r2SCAN+rVV10 run on C₈H₆BrCl₃O (P1̄) finished: E_above_hull = 247 meV per atom, crystal binding energy relative to isolated atoms = 4.59 eV atom⁻¹, theoretical density = 2.07 g/cm3
r2SCAN+rVV10 run on V₃WSe₈ (Cm) finished: W-projected spin moment magnitude from a calculation with spin-orbit coupling = 0.17 μB
DFT (r2SCAN) run on HfZrAuN (Cmcm) finished: bandwidth of hyperbolic dispersion = 0.00 eV, average interband ε₂ between 800 and 2500 nm = 31
DFT (r2SCAN) run on Ni₂RhZn₄ (I4/mmm) finished: ε′(633 nm) = -9.5, ε″(633 nm) = 18
hybrid DFT (HSE06) run on LiEu₄(CN₂)₃I₃ (P6₃/mmc) finished: calculated smallest direct gap = 2.23 eV
DFT (r2SCAN) run on Ag4Au3Ga2 (C2/m) finished: plasma energy ħω_p = 6.65 eV, square root of the mean-square Fermi velocity = 10.7 ×10⁵ m/s, resistivity–mean free path product (ρλ) = 12.5 ×10⁻¹⁶ Ω m², minimum plasma energy ħω_p = 6.21 eV, plasma frequency along the direction where it is highest = 6.94 eV, ρλ product along the best axis = 11.2 ×10⁻¹⁶ Ω m²
DFT (r2SCAN) run on TlNpO2(CO3) (P63/mmc) finished: net magnetic moment μ = 0.00 μB per atom
r2SCAN+U run on CoCrTeO6 (P-31c) finished: plasma energy ħω_p = 1.08 eV, square root of the mean-square Fermi velocity = 1.30 ×10⁵ m/s, resistivity–mean free path product (ρλ) = 64.3 ×10⁻¹⁶ Ω m², minimum plasma energy ħω_p = 0.75 eV, plasma frequency along the direction where it is highest = 1.21 eV, ρλ product along the best axis = 59.1 ×10⁻¹⁶ Ω m²